First-principles data

Q: What does r2SCAN give for orthorhombic CuNaO3Ti [#62]?
A: The hole effective mass along the b axis is 1.0 m_0.

Task: estimate the r²SCAN+rVV10 result for orthorhombic AsAu2KS4 [#23].
Answer: hole effective mass along the b axis 0.36 m_0, c-axis hole effective mass 0.59 m_0 and a-axis hole effective mass 1.7 m_0

Q: What does r²SCAN+rVV10 give for PaO2Cl [Cmcm]?
A: The c-axis hole effective mass is 0.50 m_0, the hole effective mass along the b axis is 1.4 m_0 and the a-axis hole effective mass is 3.5 m_0.

Task: estimate the r²SCAN+rVV10 result for triclinic C26H36Cd2N2S6 [#2].
Answer: hole effective mass mh* at 3° to the [01−1] axis 3.0 m_0

Q: What does r2SCAN give for rhombohedral La2O12Se3 [#167]?
A: The hole effective mass in the ab plane is 11 m_0 and the c-axis hole effective mass is 8.6 m_0.

Task: estimate the r²SCAN+rVV10 result for monoclinic C3H7NO2S [#14].
Answer: c-axis hole effective mass 4.7 m_0 and hole effective mass along the b axis 16 m_0

Q: What does r²SCAN+rVV10 give for C6H8Cu2I2N2 [P-1]?
A: The effective hole mass along a direction 7 degrees from the crystallographic b axis is 3.0 m_0, the hole effective mass at 15° from the a axis is 7.8 m_0 and the effective mass of holes at 3° to the ab-plane normal is 45 m_0.

Q: What does r2SCAN give for beta-Cu2P2O7 [C2/m]?
A: The hole effective mass at 5° from the a axis is 2.7 m_0, the effective mass of holes at 5° to the ab-plane normal is 19 m_0 and the hole effective mass along the b axis is 25 m_0.

Q: What does r2SCAN give for Ba4MnN4 [P-1]?
A: The hole effective mass at 9° from the a axis is 1.4 m_0, the hole effective mass mh* at 17° to the [111] axis is 3.1 m_0 and the hole effective mass mh* at 17° to the [01−1] axis is 9.7 m_0.

Task: estimate the r²SCAN+rVV10 result for monoclinic Cl5LiPuRb [#15].
Answer: c-axis hole effective mass 37 m_0

Q: What does r²SCAN+rVV10 give for tetragonal F5Pa [#87]?
A: The hole effective mass in the ab plane is 5.4 m_0 and the c-axis hole effective mass is 5.0 m_0.

Q: What does r2SCAN give for orthorhombic CaCuLuS2Se [#63]?
A: The a-axis hole effective mass is 0.58 m_0, the c-axis hole effective mass is 0.88 m_0 and the hole effective mass along the b axis is 8.9 m_0.

Q: What does r2SCAN give for tetragonal As3RbZn4 [#123]?
A: The hole effective mass in the ab plane is 0.34 m_0 and the c-axis hole effective mass is 19 m_0.

Q: What does r²SCAN+U+rVV10 give for monoclinic F4Ni [#12]?
A: The hole effective mass along the b axis is 5.3 m_0 and the a-axis hole effective mass is 5.5 m_0.

Task: estimate the r²SCAN+rVV10 result for triclinic AsCuO2 [#2].
Answer: hole effective mass mh* at 23° to the [110] axis 0.49 m_0, hole effective mass mh* at 14° to the [10−1] axis 2.5 m_0 and hole effective mass mh* at 9° to the [1−11] axis 22 m_0

Task: estimate the r²SCAN+rVV10 result for monoclinic C12H6Br4O4S [#15].
Answer: hole effective mass mh* at 9° to the [101] axis 1.4 m_0 and valence-band hole effective mass at an angle of 23° to c 8.1 m_0